First-principles data

Compound & Space group & Case & Functional & Result \\
\hline
trigonal MgSnN2 & P3m1 & ε_biaxial = -2%, strain plane (0001) & DFT (PBE) & a-axis length 3.384 Å; lattice parameter c 5.666 Å \\
cubic InBTeF4 & F-43m & Sb-on-Te substitution, 1 out of 4 & DFT (PBE) & energy of substitution 0.5 eV \\